Sc4ZrRh5 [P4/mmm] by DFT-PBEsol -> bulk modulus K 153 GPa
tetragonal Ta2WB2 [P4/mbm] by DFT-PBEsol -> bulk modulus K 307 GPa
orthorhombic Co6Al5Ge [Cmmm] by PET-OMat-S (machine-learned potential) -> bulk modulus K 173 GPa
KBa2BiO5 [Immm] by MACE-MPA-0 (machine-learned potential) -> bulk modulus K 66 GPa
rhombohedral YSc2N [R-3m] by SevenNet-0 (machine-learned potential) -> bulk modulus K 85 GPa
KRhF6 [R-3m] by SevenNet-l3i5 (machine-learned potential) -> bulk modulus K 16 GPa
monoclinic AuAgSn2 [P21/m] by DFT-PBEsol -> bulk modulus K 83 GPa
tetragonal BeCdSi2P4 [I-4] by DFT-r2SCAN -> bulk modulus K 91 GPa
monoclinic HfVO4 [P21/c] by CHGNet 0.3.0 (machine-learned potential) -> bulk modulus K 195 GPa
tetragonal ordered Al0.5In0.25Ga0.25N [I-4] by DFT-r2SCAN -> bulk modulus K 188 GPa
orthorhombic Co5Ir7 [Cmmm] by DFT-r2SCAN -> bulk modulus K 283 GPa
orthorhombic TiNb3Si2 [Fmm2] by PET-OMat-S (machine-learned potential) -> bulk modulus K 170 GPa
rhombohedral Au2Ni3Sn2 [R-3m] by MACE-MPA-0 (machine-learned potential) -> bulk modulus K 126 GPa
Co4Al2Si3Ge [Cm] by PET-OMat-S (machine-learned potential) -> bulk modulus K 161 GPa
monoclinic Ba2ThCu2Se5 [C2/m] by DFT-PBEsol -> bulk modulus K 48 GPa
Cs4IrS4 [C2/m] by SevenNet-0 (machine-learned potential) (remark: not the ground state; doubtful: it relaxed to a cell whose proportions differ from the given one's by over 8%) -> bulk modulus K 14 GPa
tetragonal BaAlSiF [P4/nmm] by SevenNet-l3i5 (machine-learned potential) -> bulk modulus K 49 GPa
CdSn4Te5 [I4/m] by DFT-PBEsol -> bulk modulus K 48 GPa
hexagonal ScAgGa [P-6m2] by DFT-HSE06 -> bulk modulus K 90 GPa
K2SiAsP [Ima2] by MACE-MPA-0+D3(BJ) (machine-learned potential) -> bulk modulus K 32 GPa
tetragonal LaY3AgAu [I4/mmm] by MACE-MPA-0 (machine-learned potential) -> bulk modulus K 48 GPa
tetragonal ordered LaCoGe0.5Si0.5 [P4mm] by DFT-r2SCAN -> bulk modulus K 54 GPa
hexagonal Au2In3 [P63/mmc] by PET-OMAD-S (machine-learned potential) -> bulk modulus K 72 GPa
orthorhombic Fe2Pd3Pt3 [Fmmm] by DFT (LDA) (remark: not the ground state) -> bulk modulus K 248 GPa